formula; case; functional; remark; result
dried amorphous SiO2 surface exposing strained Si sites (free OH density 1.4 nm⁻²); "reaction MoO2Cl2 → MoO2Cl2* (in which the surface's O-Si bond parts) at a full inhibitor layer of aniline (bound by aniline → C6H6N* + H*; 1.4 per nm²), less one molecule per cell,, supercell area 1.45 nm², p_gas = 10 Pa"; transition-state theory on optB88-vdW//r²SCAN+rVV10; "not checked against measurements; an unconfirmed saddle; one patch of a glass that a learned potential made; the product can fall back, so it assumes a further step that takes 1 s; the slab has a lower form; with estimated vibrations"; "lg(r_net / s⁻¹) per site, competing pathways excluded, T = 250 °C 3.7; lg(r_net / s⁻¹) per site, competing pathways excluded, T = 400 °C 0.6; lg(r_net / s⁻¹) per site, competing pathways excluded, T = 550 °C -1.9"
a-Si3N4 surface bearing 4.3 NH2 groups and 4.3 NH groups per nm²; "reaction BuCCH → C6H10* (in which the surface's Si-N bond parts; BuCCH = 1-hexyne), supercell area 1.16 nm², p_gas = 10 Pa"; transition-state theory on optB88-vdW//r²SCAN+rVV10; "r2SCAN+rVV10 missed its lab check on sticking probabilities; its edge-sharing tetrahedra may be unusually reactive; one patch of a glass that a learned potential made; the slab has a lower form; with estimated vibrations"; "lg(r_net / s⁻¹) per site, competing pathways excluded, T = 150 °C -19.0; lg(r_net / s⁻¹) per site, competing pathways excluded, T = 250 °C -15.6; lg(r_net / s⁻¹) per site, competing pathways excluded, T = 350 °C -13.2; lg(r_net / s⁻¹) per site, competing pathways excluded, T = 450 °C -11.5"